First-principles data

| formula | space group | theory | mean atomic volume [A^3/atom] |
|---|---|---|---|
| Fe₃Al₂B₂ (iron aluminum boride) | #65 | r2SCAN | 10.0 |